{"formula": "gas-phase reaction SiCl3(CH2CH2CH3) + Si(OSiH3)3 → SiCl2(CH2CH2CH3) + SiCl(OSiH3)3", "case": "second reactant: a molecular model of an E′ centre, which is a threefold Si with an unpaired electron; surface modeled: silica", "xc": "ωB97M-V//ωB97X-D3(BJ)", "remark": "not checked against measurements", "ΔG_rxn (300 °C, 1 bar) [kJ mol⁻¹]": -32.1, "ΔG_rxn (400 °C, 1 bar) [kJ mol⁻¹]": -32.5}
{"formula": "amorphous SiOCN network in which 11% of the atoms are hydrogen (simulation cell Si40O40N18C10H14)", "case": "reaction Si-C + HBr → Si-Br + H-C of one molecule with one Si-C bond, 1.98 Å bond (chosen for low TS and low product), Si attacked with 2 O, 1 N and 1 C neighbours, leaving C with 2 H and 2 Si neighbours at 97°, 109° and 140° to the bond", "xc": "r2SCAN+rVV10", "remark": "this method missed its lab check on reaction energies; the glass is a bond-switching model", "reaction free energy ΔG (T = 25 °C, p = 1 bar for each gas) [eV]": -2.08, "reaction free energy ΔG (T = 400 °C, p = 1 bar for each gas) [eV]": -1.53, "reaction free energy ΔG (T = 900 °C, p = 1 bar for each gas) [eV]": -0.81}
{"formula": "amorphous SiO2 bearing 2.1 trimethylsiloxy (OSiMe3) groups and 2.1 OH per nm²", "case": "O atom (in C3H6O; bonded to C, and to Si of the surface) of reacted acetone (turned into C4H9O (with CH3 from the slab, on Si)), coverage = 0.69/nm2", "xc": "r2SCAN ΔSCF on r2SCAN+rVV10 geometries", "remark": "not checked against measurements; one small patch, and a learned potential made the glass; the surface is metastable, as it has a lower form; other products may be lower", "core-level O 1s binding-energy shift (relative to O bonded to C in gaseous acetone) [eV]": -1.32, "initial-state part of the O 1s shift (relative to O bonded to C in gaseous acetone) [eV]": -0.21, "final-state (screening) part of the O 1s shift (relative to O bonded to C in gaseous acetone) [eV]": -1.11}
{"formula": "amorphous In-Zn-O with In:Zn = 5:1", "case": "In atom (bonded to 6 O; 3.83 Å from the defect) at an O vacancy holding two H (charge 0; as two H on metals; the missing O was bonded to 3 In; nearest metals In at 2.0 Å, In at 2.1 Å, In at 2.2 Å, In at 3.3 Å and Zn at 3.3 Å)", "xc": "r²SCAN", "remark": "not checked against measurements; a learned potential made the glass; with the core hole its sign may differ", "initial-state In 1s binding energy relative to the average for indium in the defect-free film [eV]": 0.19, "In 1s binding energy shift without final-state effects, relative to the same atom in the absence of the defect [eV]": -0.17}
{"formula": "initially bare GaAs(110), after adsorbing 4.4 HBr per nm²", "case": "1.35 nm² cell", "xc": "r2SCAN+rVV10", "initial mean Bader charge of surface As later bonded to 1 added H [e]": -0.63, "average Bader charge on surface As atoms with 1 added H, after surface modification [e]": -0.30, "avg. As-Ga back bond length, surface before modification, intact bonds, surface As with 1 added H [angstrom]": 2.435, "mean interatomic distance along intact As–Ga back bonds in the modified surface, for surface As binding 1 added H [angstrom]": 2.437}
{"formula": "amorphous In-Ga oxide (In:Ga = 1:5)", "case": "O atom (bonded to 1 In and 2 Ga; 3.54 Å from the defect) at an O vacancy holding one H (charge -1; as H on metal; the missing O was bonded to 1 In and 2 Ga; nearest metals Ga at 1.6 Å, In at 1.7 Å, Ga at 2.2 Å, Ga at 3.3 Å and In at 3.4 Å)", "xc": "r²SCAN", "remark": "not checked against measurements; a learned potential made the glass; metals trap two of the electrons, and in HSE06 such forms are almost never as stable as charge +1; includes a lasting rearrangement of the glass; without the cell's charged background, about 0.2 eV higher per unit of positive charge; with the core hole its sign may differ", "initial-state O 1s binding energy relative to the average for oxygen in the defect-free film [eV]": 0.25, "O 1s binding energy shift without final-state effects, relative to the same atom in the absence of the defect [eV]": 0.04}
{"formula": "gas-phase reaction Ru(dmpd)2 + C6H5OH → Ru(OC6H5)(dmpd) + Hdmpd", "case": "second reactant: a molecular model of a phenolic hydroxyl; surface modeled: an oxidised carbon mask, or a resist; Hdmpd: 2,4-dimethyl-1,3-pentadiene, dmpd: 2,4-dimethylpentadienyl", "xc": "transition-state theory with Eckart tunneling on ωB97M-V//ωB97X-D3(BJ)", "remark": "not checked against measurements; part of the path wasn't followed, so the barrier may be higher", "log10 of the high-pressure-limit rate constant (cm³ molecule⁻¹ s⁻¹) at 100 °C": -24.9, "log10 of the high-pressure-limit rate constant (cm³ molecule⁻¹ s⁻¹) at 200 °C": -22.9, "log10 of the high-pressure-limit rate constant (cm³ molecule⁻¹ s⁻¹) at 300 °C": -21.7, "log10 of the high-pressure-limit rate constant (cm³ molecule⁻¹ s⁻¹) at 400 °C": -20.8}
{"formula": "the gas-phase ion-pair formation e⁻ + S(NHMe)(NEtMe) → S(NHMe)⁻ + NEtMe⁺ (rearranged) + e⁻", "xc": "PBE0-D3(BJ)//ωB97X-D3(BJ)", "remark": "not checked against measurements", "thermodynamic threshold energy at 0 K [eV]": 6.32}
{"formula": "hexagonal 2H-MoS2 (P63/mmc) with Mo sites 4.17% occupied by Re (7.7×10²⁰ dopants/cm³)", "case": "bulk layered compound, periodic impurities in the neutral charge state, lattice vectors from r2SCAN+rVV10 before doping, SOC off", "xc": "HSE06 on r2SCAN+rVV10 geometries", "remark": "this method missed its lab check", "theoretical E_g(charged) − E_g(neutral) for the undoped host with as many extra electrons in jellium [eV]": -0.004}
{"formula": "grain boundary diffusion of P along the Σ3(111)[1-10] symmetric tilt boundary of fcc Ir", "xc": "r²SCAN", "remark": "this method missed its lab check", "activation energy for diffusion along [1-10] (including any defect formation energy) [eV]": 1.80, "activation energy for diffusion along [11-2] (including any defect formation energy) [eV]": 1.80, "activation energy in the easiest direction minus the bulk value [eV]": -0.33, "activation energy in the easiest direction minus the bulk value, plus the segregation energy [eV]": -0.51}
{"formula": "glassy In2O3", "case": "O atom (bonded to 3 In; to 4 In without the defect; 3.70 Å from the defect) at interstitial H (charge -1; as a hydroxyl; nearest metals In at 2.5 Å, In at 2.6 Å, In at 2.7 Å, In at 2.9 Å and In at 3.0 Å)", "xc": "LAK on r2SCAN geometries", "remark": "such values missed their lab check; a learned potential made the glass; it may ionize in a larger cell; metals trap two of the electrons, and in HSE06 such forms are almost never as stable as charge +1; the sign means little, as η is near 1", "¹⁷O quadrupole coupling constant (C_Q) [MHz]": 3.08}
{"formula": "amorphous InGaZnO_x (In/Ga/Zn molar ratio 1/4/1)", "case": "Zn atom (bonded to 5 O; 2.54 Å from the defect) at interstitial H (charge +1; as a hydroxyl; nearest metals Zn at 2.5 Å, Ga at 2.6 Å, In at 2.6 Å, Ga at 2.8 Å and Ga at 2.8 Å)", "xc": "HSE06 on r2SCAN geometries", "remark": "such values missed their lab check; a learned potential made the glass; includes a lasting rearrangement of the glass", "⁶⁷Zn C_Q [MHz]": 15.3}
{"formula": "amorphous HfO2", "case": "reaction Hf-O + H2S → Hf-SH + H-O of one molecule with one Hf-O bond, at the bond with the lowest transition state found", "xc": "rev-vdW-DF2 on r2SCAN+rVV10 geometries", "remark": "barely checked against measurements; a learned potential made the glass; probably about 0.2 eV too low, to judge by coupled cluster on molecules; the search is unsure in glasses with a metal; the molecule may have easier ways to react; the attacked bond doesn't fully break; a higher saddle may lie on the way", "activation energy E_a from the lowest-energy pre-reaction state at the bond [eV]": 0.90}
{"formula": "amorphous InGaZnO_x (In/Ga/Zn molar ratio 1/2/1)", "case": "O atom (neighbours Ga at 1.85 Å (which has 4 O), Ga at 1.94 Å (5 O), In at 2.20 Å (6 O)), non-defective cell, melt-quench realization 6", "xc": "r²SCAN", "remark": "not checked against measurements; a learned potential made the glass", "initial-state O 1s binding energy relative to the average for oxygen in the defect-free film [eV]": -0.20}
{"formula": "As2Se3 with an amorphous structure", "case": "one NO molecule, most stable site in a single supercell, center 2.8 Å from the nearest unperturbed host atom, shortest guest–host distance d(N–Se) = 2.75 Å", "xc": "PBE0-D3(BJ) on r2SCAN+rVV10 geometries", "remark": "not checked against measurements; a learned potential made the glass; the search can miss sites where the gas takes an electron or reacts", "binding energy of the dissolved species in the host (free gas as zero, negative if bound) [eV]": -0.16}
{"formula": "amorphous In-Zn-O with In:Zn = 1:1", "case": "O atom (bonded to 1 In and 3 Zn; 2.90 Å from the defect) at an O vacancy (charge +2; the missing O was bonded to 1 In and 2 Zn; nearest metals Zn at 2.1 Å, Zn at 2.1 Å, In at 2.5 Å, In at 3.4 Å and Zn at 3.5 Å)", "xc": "LAK on r2SCAN geometries", "remark": "such values missed their lab check; a learned potential made the glass", "¹⁷O quadrupole coupling constant (C_Q) [MHz]": -2.23}
{"formula": "a free-standing (111) film of 6 cation layers cut from polar orthorhombic (Pca21) HfO2", "case": "polar axis c, with 1 × (OH⁻ added on the positive face and H⁺ added on the negative face), doped with 1 Al for Hf and 1 interstitial H per 45 Å² cell, dopants in the outermost cation layer at the polarization's positive face", "xc": "one-shot HSE06 on r2SCAN+rVV10 orbitals and geometries", "remark": "the same calculation in r2SCAN+rVV10 missed its lab check", "dopant segregation energy referenced to the central layers of the film (negative values favour segregation) [eV per Al]": -1.502}
{"formula": "the gas-phase protolysis In(CH3)I2 + HI → InI3 + CH4", "xc": "ωB97M-V//ωB97X-D3(BJ)", "Eckart tunnelling factor κ at 100 °C for the highest TS": 2.5, "Eckart tunnelling factor κ at 200 °C for the highest TS": 1.7, "Eckart tunnelling factor κ at 300 °C for the highest TS": 1.4, "Eckart tunnelling factor κ at 400 °C for the highest TS": 1.3}
{"formula": "amorphous InGaZnO_x (In/Ga/Zn molar ratio 10/1/1)", "case": "In atom (bonded to 5 O; 2.64 Å from the defect) at interstitial H (charge -1; as a hydroxyl; nearest metals In at 2.6 Å, In at 2.6 Å, In at 2.8 Å, In at 2.9 Å and Zn at 2.9 Å)", "xc": "r²SCAN", "remark": "not checked against measurements; a learned potential made the glass; metals trap two of the electrons, and in HSE06 such forms are almost never as stable as charge +1; includes a lasting rearrangement of the glass; without the cell's charged background, about 0.2 eV higher per unit of positive charge; with the core hole its sign may differ", "initial-state In 1s binding energy relative to the average for indium in the defect-free film [eV]": -0.15, "In 1s binding energy shift without final-state effects, relative to the same atom in the absence of the defect [eV]": -0.11}
{"formula": "wurtzite AlN", "case": "Mn on the Al site (Mn_Al), spin magnetic moments of 3 and 4 μB in charge states +1 and 0, respectively", "xc": "HSE06", "(+/0) level relative to the valence band maximum [eV]": 1.32, "(+/0) level's depth below the conduction band minimum [eV]": 4.27}
{"formula": "gaseous WCl4(NH2)", "case": "name: amidotetrachlorotungsten", "xc": "binary-encounter-Bethe (BEB) theory on G0W0 levels//ωB97X-D3(BJ)", "remark": "not checked against measurements", "maximum total ionisation cross section by electron impact [Å²]": 21.6, "electron energy at the ionization cross section maximum [eV]": 70}
{"formula": "amorphous InGaZnO_x (In/Ga/Zn molar ratio 2/1/2)", "case": "Zn atom (bonded to 4 O at 1.96 to 2.06 Å), non-defective cell, melt-quench realization 5", "xc": "r2SCAN with semicore states", "remark": "such values missed their lab check; a learned potential made the glass", "⁶⁷Zn C_Q [MHz]": 39.1}
{"formula": "gas-phase dissociative electron attachment e⁻ + Y(NH2)(NEtMe)2 → Y(NH2)(NEtMe)⁻ + NEtMe", "xc": "r2SCAN-D4//ωB97X-D3(BJ)", "remark": "not checked against measurements", "thermodynamic threshold energy at 0 K [eV]": 2.75}
{"formula": "rutile SnO2", "sg": "#136", "case": "N on the O site (N_O), N↑ − N↓ equivalent to 1 μB at q = +4 and 2 μB at q = +3, higher-lying local minimum at q = +3", "xc": "HSE06", "remark": "it has rearranged away from the named sites; the same atoms are lower as another defect; one charge is never the lowest (negative U); such barriers missed their lab check, and real ones can be far lower", "hole capture barrier E_b (classical, CCD, initial charge state q = +3) [eV]": 0.41}